r2SCAN gives titanium monosilicide (Cmcm) (remark: without LO-TO splitting) an ω_max(Γ) of 461 1/cm.
OFR2 predicts that AgCu7 (P4/mmm) has a ΔHf of 0.05 eV/atom.